SrAl12 [C2/m], Zn substituting for Al (site 3 of 3), 1 in 24
functional: HSE06
density of states within about 0.4 eV of the Fermi level: 0.361 states/eV per atom

Zn<sub>3</sub>AsPO<sub>8</sub> [P1, No. 1]
functional: PBEsol
volume: 11.7 Å³/atom

BaCuSi [P2<sub>1</sub>3, No. 198], Sr incorporated on the Ba sublattice, sublattice concentration 1/8
functional: r2SCAN
density of states within about 0.4 eV of the Fermi level: 0.525 states/eV per atom

(1 0 1) K<sub>2</sub>MnCl<sub>4</sub>Br<sub>2</sub> surface [I4/mmm, No. 139], d<sub>slab</sub> = 22.6 Å
functional: HSE06
ionization potential: 7.28 eV

MgZrGa6 [P4/mmm], neutral Ga-on-Mg antisite, 32-atom cell, from the pure elements
functional: LDA
remark: doubtful: it includes the strain energy of another functional's geometry
formation energy: 0.51 eV

(1 1 0) CaAuIn<sub>2</sub> surface [Cmcm, No. 63], d<sub>slab</sub> = 8.4 Å
functional: HSE06
density of states within about 0.2 eV of the Fermi level: 0.363 states/eV per atom

BaSrNCl [R3m], (11-20) surface, 15.7 Å film
functional: HSE06
calculated smallest direct gap: 1.748 eV

(10-11) delta-phase Y<sub>4</sub>Zr<sub>3</sub>O<sub>12</sub> surface, d<sub>slab</sub> = 9.6 Å
functional: HSE06
calculated smallest direct gap: 5.121 eV

La<sub>3</sub>P<sub>2</sub>S [P-3m1, No. 164], neutral antisite P on the S sublattice, 54-atom supercell
functional: PBEsol
density of states within about 0.4 eV of the Fermi level: 0.289 states/eV per atom

(1 0 0) SrIn<sub>2</sub>Bi surface [Pmmn, No. 59], d<sub>slab</sub> = 9.7 Å
functional: PBEsol
work function: 3.47 eV

stannite Cu<sub>2</sub>HgSiTe<sub>4</sub> [I-42m, No. 121]
functional: AM05
remark: doubtful: it includes the strain energy of another functional's geometry
formation energy: -0.07 eV/atom

Zn<sub>4</sub>S<sub>2</sub>SeTe [P3m1, No. 156], I incorporated on the Te sublattice (site 1 of 2), sublattice concentration 1/8
functional: LDA
remark: doubtful: it includes the strain energy of another functional's geometry
substitution energy: 0.62 eV

(10-10) Rb<sub>2</sub>PuCl<sub>6</sub> surface [P-3m1, No. 164], d<sub>slab</sub> = 12.5 Å
functional: PBEsol+U
largest spin moment on one atom: 3.991 μB

Cd<sub>2</sub>ZnS<sub>2</sub>Te [P3m1, No. 156], In incorporated on the Cd sublattice (site 4 of 4), x_In = 6.25%
functional: PBEsol
remark: doubtful: the moment doesn't fit the electron count, so bands are partly filled on this k-mesh
net spin moment of the cell: 0.556 μB
largest spin moment on one atom: 0.093 μB

Cs<sub>2</sub>MgBr<sub>4</sub> [I4/mmm, No. 139]
functional: SCAN+rVV10
remark: doubtful: it includes the strain energy of another functional's geometry
formation energy: -2.08 eV/atom

TaMo4 [I4/mmm], Nb substituting for Mo (8-fold site), 1 in 20
functional: LDA
remark: doubtful: the average over energy may be far from the value at the Fermi level itself, and can even change the other way
density of states within about 0.4 eV of the Fermi level: 0.495 states/eV per atom

(11-20) ScInN<sub>2</sub> surface [P3m1, No. 156], d<sub>slab</sub> = 8.9 Å
functional: HSE06
surface energy: 1.56 J/m2

3R-Lu<sub>2</sub>CCl<sub>2</sub>
functional: PET-OMAD-S+D3(BJ) (machine-learned potential)
volume: 18.8 Å³/atom

Ga2Si2O7 [C2/m], (110) surface, 9.7 Å film
functional: HSE06
ionization potential: 9.08 eV

Co<sub>2</sub>NiCu [I-4m2, No. 119]
functional: HSE06
density of states within about 0.2 eV of the Fermi level: 0.194 states/eV per atom
spin polarisation near the Fermi level: 7.63 %
largest spin moment on one atom: 2.096 μB

Cs<sub>2</sub>NaVO<sub>4</sub> [P2<sub>1</sub>/m, No. 11], neutral interstitial Cu atom, 32 atoms per supercell, pure elements as reference
functional: LDA
remark: doubtful: it includes the strain energy of another functional's geometry
formation energy: 3.24 eV

Te<sub>2</sub>As<sub>2</sub>Se [R-3m, No. 166], two-dimensional structure, layer count 1
functional: HSE03
calculated band gap: 1.12 eV
experiment: bulk Te2As2Se (amorphous): optical gap 0.89 eV (optical absorption edge)

RhPd5 [P4/mmm], (101) surface, 5.3 Å film
functional: r²SCAN+SOC
work function: 5.00 eV

(0 1 0) Ir<sub>2</sub>Rh<sub>3</sub> surface [P2<sub>1</sub>/m, No. 11], d<sub>slab</sub> = 5.7 Å
functional: TM
remark: doubtful: it includes the strain energy of another functional's geometry
surface energy: 3.25 J/m2

cinnabar-type cadmium telluride [P3<sub>1</sub>21, No. 152], Au incorporated on the Cd sublattice, sublattice concentration 1/12
functional: HSE06
calculated widest gap near the Fermi level: 0.845 eV
calculated gap between filled and empty levels: 0.000 eV
experiment: undoped CdTe (phase not stated): band gap 1.5 eV (unstressed)

FeRhSe2 [P-4m2], sheet, 3 layers
functional: HSE06+D3(BJ)
calculated band gap: 0.00 eV

(1 0 0) HfTi<sub>2</sub>O surface [Cmmm, No. 65], d<sub>slab</sub> = 4.6 Å
functional: r²SCAN+D3(BJ)
work function: 3.88 eV

NaCl-type scandium monosulfide
functional: optPBE-vdW
density of states within about 0.4 eV of the Fermi level: 0.589 states/eV per atom

MgCdZn<sub>2</sub>O<sub>4</sub> [I-4, No. 82], As incorporated on the O sublattice, sublattice concentration 1/16
functional: HISS
calculated gap between filled and empty levels: 0.000 eV

rhombohedral potassium niobium oxide [R3m, No. 160]
functional: LDA
hole mass (harmonic mean over directions): 1.662 m_e

CsCl-type TiRu, Er incorporated on the Ti sublattice, sublattice concentration 1/16
functional: PBEsol
lattice constant a: 3.063 Å
mean distance from the doped site to its 8 nearest neighbours: 2.727 Å
change in volume per atom: 1.601 %

CaRuCuSi2 [I-4m2]
functional: PBEsol
lowest optical phonon at the zone centre (negative if imaginary): 160.5 cm⁻¹